Simulation summary

[DFT (PBE)] PtNi2Cu2Al5 (P3m1), (11-20) surface, 4.0 Å film (remark: doubtful: it includes the strain energy of another functional's geometry): surface energy per unit area = 1.56 J/m2